Calculated properties

* Mn2CoGa (Imm2): r²SCAN modulus of elasticity in shear 78 GPa, Young's modulus E 190 GPa
* Cu2FeGaTe4 (I-42m): r2SCAN+rVV10 modulus of elasticity in shear 21 GPa, Young's modulus E 56 GPa
* VCrH4 (P4/mmm): r²SCAN modulus of elasticity in shear 85 GPa, Young's modulus E 205 GPa
* Mg7Sc5Ti6S24 (P-3m1): r²SCAN modulus of elasticity in shear 29 GPa, Young's modulus E 78 GPa
* Cu2Mn2WTe6 (P-42_1m): r2SCAN+rVV10 modulus of elasticity in shear 16 GPa, Young's modulus E 39 GPa
* Ag2CdGeS4 (Pmn21): r²SCAN modulus of elasticity in shear 16 GPa, Young's modulus E 43 GPa
* Cr2Se2IBr (Pmm2): r2SCAN+rVV10 modulus of elasticity in shear 22 GPa, Young's modulus E 53 GPa
* Li2InAlTe4 (I-4): r2SCAN+rVV10 modulus of elasticity in shear 13 GPa, Young's modulus E 34 GPa
* CaSn2 (R-3m): PBEsol modulus of elasticity in shear 27 GPa, Young's modulus E 66 GPa
* Nb4Fe7Sn (P-3m1): PBEsol modulus of elasticity in shear 96 GPa, Young's modulus E 250 GPa
* Mn2HgGa (P4/mmm): r²SCAN modulus of elasticity in shear 39 GPa, Young's modulus E 102 GPa
* Cs2ZnSn (Cmcm): r²SCAN modulus of elasticity in shear 4 GPa, Young's modulus E 11 GPa
* Ti4MnIn2Ga (Pmmm): r²SCAN modulus of elasticity in shear 39 GPa, Young's modulus E 104 GPa
* CaMn2F6 (Pbcn): r2SCAN+U modulus of elasticity in shear 31 GPa, Young's modulus E 81 GPa
* MnFeC (P6_3mc): PBEsol modulus of elasticity in shear 200 GPa, Young's modulus E 503 GPa
* Y2CdTi2S7 (C2/m): PBEsol modulus of elasticity in shear 42 GPa, Young's modulus E 110 GPa
* ScSnF7 (Imma): r²SCAN modulus of elasticity in shear 16 GPa, Young's modulus E 39 GPa
* VCrB2 (P2_1/m): r²SCAN modulus of elasticity in shear 241 GPa, Young's modulus E 571 GPa
* MnFe4N5 (R3m): r²SCAN modulus of elasticity in shear 58 GPa, Young's modulus E 155 GPa
* ZnFeO2 (Amm2): r2SCAN+U modulus of elasticity in shear 37 GPa, Young's modulus E 102 GPa
* Fe3Co2Al3 (R3m): r²SCAN modulus of elasticity in shear 84 GPa, Young's modulus E 216 GPa
* BeTi2O4 (P2_1/c): r2SCAN+U modulus of elasticity in shear 87 GPa, Young's modulus E 228 GPa
* VMo2GaB4 (Pmmm): r²SCAN modulus of elasticity in shear 96.1 GPa, Young's modulus E 257 GPa
* Fe3CoAs4 (Pm): r²SCAN modulus of elasticity in shear 81 GPa, Young's modulus E 189 GPa
* MnAl3C3 (R3m): r²SCAN modulus of elasticity in shear 81 GPa, Young's modulus E 206 GPa
* Co13O16 (R-3m): r2SCAN+U modulus of elasticity in shear 78 GPa, Young's modulus E 206 GPa
* boron oxyfluoride (BOF) (Pnma): r²SCAN modulus of elasticity in shear 16 GPa, Young's modulus E 39 GPa
* Lu2CuMnO5 (P-6m2): r2SCAN+U modulus of elasticity in shear 39 GPa, Young's modulus E 107 GPa
* AgSbS2 (Pnma): r²SCAN modulus of elasticity in shear 14 GPa, Young's modulus E 37 GPa
* V5Fe4B2 (Cmmm): r²SCAN modulus of elasticity in shear 121 GPa, Young's modulus E 288 GPa
* Al2W3N6 (P6322): r²SCAN modulus of elasticity in shear 219 GPa, Young's modulus E 529 GPa
* LiMg2CoFeS5 (P1): r²SCAN modulus of elasticity in shear 21 GPa, Young's modulus E 55 GPa